DFT results

We ran r2SCAN+rVV10 on Rb3S2F (P63/m) and found that its formation enthalpy is -1.70 eV atom⁻¹. We ran r²SCAN on Hf4WAl2Si (I4/mcm) and found that its formation enthalpy is -0.47 eV atom⁻¹. When ErY3Cu4Ge4 (P-3m1) is calculated with r2SCAN+rVV10 (remark: 4f moments left out), the magnetic moment is 0.00 Bohr magnetons per atom. We ran r²SCAN on the (021) Mn2Al2O7 surface (P-1) and found that its surface formation energy is 1.56 J m-2. We ran HSE06 on Cs2SiSb2 (Ibam) and found that its theoretical VBM–CBM gap is 1.22 eV. We ran r2SCAN+U+rVV10 on CrRuSbO7 (P1) and found that its formation enthalpy is -1.55 eV atom⁻¹. When BaCoTe3 (P21/c) is calculated with r²SCAN, the volume is 31.2 Å^3/atom. We ran r²SCAN on HfTa2Co9 (P-3m1) and found that its formation enthalpy is -0.07 eV atom⁻¹. We ran r²SCAN on YCo3Ti2N4 (C2/m) (remark: the magnetic order is undecided) and found that its site magnetic moment (max.) is 2.11 μ_B, its μ0M is 0.50 T, its absolute DOS spin polarization at EF is 39 % and its energy advantage of parallel spin alignment over the best alternative arrangement is -7 meV per magnetic atom. When Ge2VS7 (C2/m) is calculated with r2SCAN+rVV10, the volume is 21.3 Å^3/atom. When KLaNiN2 (C2/m) is calculated with r²SCAN, the ρ is 4.44 g/cm^3, the ΔE vs. competing phases is 61 meV/atom, the cohesive energy (E_coh) is 4.45 eV atom⁻¹ and the D(EF) is 0.39 per eV per atom. When K2LiTi5O12 (P1) (start: HSE06) is calculated with spin-polarised G0W0 from HSE06, the HSE06+G0W0 offset of the lowest empty d level above the conduction band minimum is 2.41 eV. When Ba2HfReN5 (Imma) is calculated with r²SCAN, the theoretical smallest valence-to-conduction band separation at the same k-point is 1.71 eV. We ran r2SCAN+rVV10 on Y2PtP2S (C2/m) and found that its ρ is 5.55 g/cm^3, its ΔE vs. competing phases is 251 meV/atom, its cohesive energy (E_coh) is 5.65 eV atom⁻¹ and its D(EF) is 0.20 per eV per atom. When MnVO3 (Cc) is calculated with r2SCAN+U, the shear modulus is 79 GPa and the E-modulus is 205 GPa. We ran r²SCAN on NaScV2O6 (Pmc21) (remark: the magnetic order is undecided) and found that its site magnetic moment (max.) is 0.82 μ_B, its μ0M is 0.23 T, its absolute DOS spin polarization at EF is 100 % and its energy advantage of parallel spin alignment over the best alternative arrangement is 1 meV per magnetic atom. We ran r2SCAN+U on Fr2BiCu3F11 (Cm) and found that its formation enthalpy is -2.31 eV atom⁻¹. We ran r2SCAN+U on Bi2Mo2O7 (Cc) and found that its volume is 13.7 Å^3/atom. Measurements on Bi2O3 (P21/c) find a band gap of 2.85 eV (α, monoclinic). When alpha-Bi2O3 (P21/c) is calculated with DD-RSH-CAM with spin-orbit coupling, the theoretical VBM–CBM gap is 3.61 eV. When TiVPd2Si2 (P21/m) is calculated with r²SCAN, the magnetic moment is 0.00 Bohr magnetons per atom. When Rb2LiNbO4 (Cmc21) is calculated with G0W0 from r2SCAN, before the exciton, the theoretical G0W0 band gap without excitonic effects is 6.53 eV. We ran r²SCAN on AgPdNbO4 (P21/m) and found that its ρ is 6.60 g/cm^3, its ΔE vs. competing phases is 104 meV/atom and its cohesive energy (E_coh) is 5.10 eV atom⁻¹. When SrLa3Ni2O8 (Amm2) is calculated with r2SCAN+U, the shear modulus is 81 GPa and the E-modulus is 206 GPa. We ran r²SCAN on Cu2Ru2O5 (C2/m) and found that its volume is 12.3 Å^3/atom. When Mn3MoO6 (R-3) is calculated with r²SCAN, the ρ is 5.18 g/cm^3, the ΔE vs. competing phases is 80 meV/atom and the cohesive energy (E_coh) is 5.26 eV atom⁻¹. When Sn2VO6 (Pbcn) is calculated with r2SCAN+U+rVV10, the formation enthalpy is -2.11 eV atom⁻¹. When Ag3Mn(NO3)F6 (P1) is calculated with r²SCAN (remark: the magnetic order is undecided), the magnetic moment is 0.21 Bohr magnetons per atom. When Be2AsN3 (Cmc21) is calculated with diffusion Monte Carlo on cohesion (with LDA's fixed nodes, against r2SCAN+rVV10), the ΔE_coh (DMC − DFT) is -0.17 eV atom⁻¹. We ran r²SCAN on Ti4VN4 (I4/m) and found that its incompressibility is 225 GPa. When the (211) Nb15Al3Sn2 surface (P42/m) is calculated with r²SCAN, the surface formation energy is 2.15 J m-2. We ran HSE06 on Sr2NbMoO6 (P21/c) and found that its site magnetic moment (max.) is 1.52 μ_B, its μ0M is 0.00 T and its energy advantage of parallel spin alignment over the best alternative arrangement is -91 meV per magnetic atom. We ran r2SCAN+DMFT at 600 K, paramagnetic on MgV2(BO3)2 (Pnnm) (double counting: following, bands: r2scan, kelvin: 600) and found that its paramagnetic bandgap Eg calculated with DMFT is 4.0 eV, its largest long-lived local moment of the paramagnet along a single axis from dynamical mean-field theory is 2.95 μ_B and its largest DMFT instantaneous local moment m_inst along the spin quantisation axis is 3.01 μ_B.